Simulation summary

We ran r2SCAN + transition-state theory on vacant O site in amorphous In–Ga oxide (In:Ga = 1:5) (180-atom supercell, sample 3) (remark: a learned potential made the glass; not checked against measurements; corrected for the glass's own relaxation) and found that its base-10 logarithm of the defect diffusivity in cm²/s at 100 °C in the +2 charge state is -23.2, its base-10 logarithm of the defect diffusivity in cm²/s at 200 °C in the +2 charge state is -18.8, its base-10 logarithm of the defect diffusivity in cm²/s at 300 °C in the +2 charge state is -15.9 and its base-10 logarithm of the defect diffusivity in cm²/s at 400 °C in the +2 charge state is -13.9.
We ran LAK + Boltzmann transport with a constant mean free path on orthorhombic YPd2Ga [Pnma, #62] (crystal structure from r²SCAN, lattice constants ordered c < b < a) (remark: not checked against measurements) and found that its transverse orbital magnetoresistance ratio averaged over three axes for field times mean free path of 100 T nm is 2.7 %, its transverse orbital magnetoresistance ratio averaged over three axes for field times mean free path of 1000 T nm is 61 %, its three-axis-averaged longitudinal orbital magnetoresistance at Bλ = 100 T·nm is 1.5 % and its three-axis-averaged longitudinal orbital magnetoresistance at Bλ = 1000 T·nm is 27 %.
When oxygen atom transfer between RuO4 and CO to give RuO3 and CO2 in the gas phase is calculated with ωB97X-D3(BJ) (remark: spin-contaminated), the entropy of activation at 298 K and 1 bar (singlet pathway, from separated reactants) is -118.4 J/(mol K) and the ΔZPE‡ (singlet, relative to separated reactants) is -0.5 kJ mol⁻¹.
When the reaction Si-H* + MoCl5 → Si-Cl* + MoHCl4 at a full inhibitor layer of butylphosphonic acid (bound by BuPO3H2 + H* → PC4H10O3* + H2; 5.1 per nm²) on Si(100) (2×1) reconstructed surface with every dimer atom capped by one H (in-plane cell area 1.18 nm²) is calculated with optB88-vdW//r2SCAN+rVV10 (remark: not checked against measurements; a surface atom is drawn up, over an unknown barrier; from a constrained structure, not a true saddle; other bonds change too), the transition-state energy relative to the separated reactants is 1.94 eV, the activation barrier relative to the adsorbed state is 2.75 eV and the shift of the transition-state energy by the inhibitor, inhibited less uninhibited surface, each at its best site is 2.12 eV.
We ran r2SCAN on oxygen vacancy in 1:4:1 amorphous In-Ga-Zn oxide (In:Ga:Zn cation ratio) (N = 174 atoms, sample 6, E_F − E_CBM = 0, with respect to ½O2) (remark: a learned potential made the glass; not checked against measurements) and found that its E_f + E_m (lowest formation energy, long-range migration barrier), q = +2 is 4.45 eV.
When H atom transfer from adsorbed Si3H8 to the Si-terminated TaSi2(10-12) surface, leaving SiH3SiHSiH3* is calculated with harmonic transition-state theory on optB88-vdW//rev-vdW-DF2 (remark: the same calculation in rev-vdW-DF2 missed its lab check on barriers; the barrier may be too low, as DFT didn't follow the whole path; it probably has a faster way to split), the log10 of the forward rate constant in s⁻¹ at 200 °C is 10.5, the log10 of the forward rate constant in s⁻¹ at 300 °C is 11.2, the log10 of the forward rate constant in s⁻¹ at 400 °C is 11.6 and the log10 of the reaction probability per gas-surface collision at 300 °C is 0.0.
When (cyclopentadienyl)tris(dimethylamido)hafnium adsorbed on a full inhibitor layer of methanesulfonic acid (bound by MeSO3H + OH* → CH3SO3* + H2O; 4.2 per nm²), less one molecule per cell, on a-HfO2 with a surface OH coverage of 6.7 per nm² (in-plane cell area 1.19 nm²) is calculated with transition-state theory on HSE06-D3(BJ)//r2SCAN+rVV10 (remark: not checked against measurements; one patch of a glass that a learned potential made; the reference layer relaxed to a lower form; with estimated vibrations), the Arrhenius activation energy E_a,des for desorption of the intact molecule, T = 250 °C is 0.94 eV, the log10 of the molecular desorption rate constant in s⁻¹ at 150 °C is 7.9, the log10 of the molecular desorption rate constant in s⁻¹ at 250 °C is 10.1 and the log10 of the molecular desorption rate constant in s⁻¹ at 350 °C is 11.5.
We ran rev-vdW-DF2 on the reaction CH2OH* → CH2* + OH* on Si-terminated MnP-type RhSi(011) (axes b < a < c) (remark: this method missed its lab check) and found that its activation energy from the adsorbed reactant is 0.40 eV.
We ran r2SCAN on an O atom (bonded to 1 In and 3 Zn; 2.58 Å from the defect) at an O vacancy holding one H (charge +1; as H on metal; the missing O was bonded to 1 In and 3 Zn; nearest metals Zn at 1.9 Å, Zn at 1.9 Å, Zn at 1.9 Å, In at 2.4 Å and Zn at 3.4 Å) in non-crystalline In–Ga–Zn oxide with [In]:[Ga]:[Zn] = 1:1:4 (remark: such values missed their lab check; a learned potential made the glass) and found that its electric quadrupole coupling constant C_Q of the O-17 nucleus is 1.73 MHz and its quadrupolar asymmetry is 0.78.
We ran transition-state theory on optB88-vdW//r2SCAN+rVV10 on the reaction Hf(OtBu)4 → Hf(OtBu)3* + OtBu* (Hf(OtBu)4 = tetrakis(tert-butoxo)hafnium) at a full inhibitor layer of trimethoxy(propyl)silane (bound by Si(nPr)(OMe)3 → SiC6H15O3* + ½ H2; 1.9 per nm²), less one molecule per cell, on bare (0001) face of ruthenium (10 Pa gas pressure, 1.57 nm² cell) (remark: not checked against measurements; the product can fall back, so it assumes a further step that takes 1 s; with estimated vibrations) and found that its log10(net TOF / s⁻¹) at 150 °C, without competing reactions is -16.2, its log10(net TOF / s⁻¹) at 250 °C, without competing reactions is -16.1 and its log10(net TOF / s⁻¹) at 350 °C, without competing reactions is -16.3.
When an In atom (neighbours O at 2.07, 2.08, 2.21, 2.27, 2.31 and 2.37 Å; nearest metal Zn at 3.06 Å; 4.49 Å from the defect) at an O vacancy (charge +1; the missing O was bonded to 1 In, 1 Ga and 1 Zn; nearest metals Ga at 1.6 Å, Zn at 1.8 Å, In at 2.0 Å, Zn at 3.4 Å and In at 3.4 Å) in a-InGaZnO4 model prepared by cooling at 3 K/ps is calculated with r2SCAN (remark: a learned potential made the glass; this form is never the stable one in HSE06), the s-orbital spin population in the atom's PAW sphere is 0.005 electrons, the on-site p spin magnetisation within the PAW radius is 0.003 electrons and the d contribution to the atomic spin moment inside the PAW sphere is 0.001 electrons.
We ran RPBE//rev-vdW-DF2 on Ti(HBr)(NH)Br3 on the mixed nitrogen/titanium-terminated TiN (100) surface (remark: the same calculation in rev-vdW-DF2 missed its lab check) and found that its E_f (vs. Ti(s), HBr(g), NH3(g), H2(g)) is -5.55 eV.
When the Na(i) defect in AlSb (atoms exchanged with reservoirs of the pure elements) is calculated with HSE06 (remark: a lower state may be missing; not checked against measurements), the defect formation enthalpy with the Fermi energy at midgap is 0.44 eV, the most stable charge state with the Fermi level at midgap is 1 e and the formation energy E_f of the defect with charge +1 for a Fermi level at the top of the valence band is -0.44 eV.
When w-AlN:(Hf,C) with Hf substituting 8.33% of cations and C substituting 8.33% of anions (stress-free, single Al44Hf4C4N44 special quasirandom structure, lowest-barrier path found without constraints for polarization reversal in 48 formula units) is calculated with r2SCAN (remark: not checked against measurements), the ΔE_sw (switching barrier) is 83.2 meV per formula unit.
We ran ωB97X-D3(BJ) on gaseous HfBr(NMe2)2⁺ (singlet, cation of: bromobis(dimethylamido)hafnium) and found that its d(Hf–Br) is 2.458 Å, its shortest centre–ligand Hf–N bond distance is 1.949 Å, its max. central atom-ligand distance d(Hf-N) is 1.962 Å, its smallest Br–Hf–N bond angle is 111 degrees, its widest Br–Hf–N angle is 113 degrees and its θ(N–Hf–N) is 111 degrees.
When the reaction CHCHCHC* → CHCHC* + CH* on Rh(111) is calculated with rev-vdW-DF2 (remark: not checked against measurements), the ΔE_rxn (species adsorbed separately) is 0.00 eV.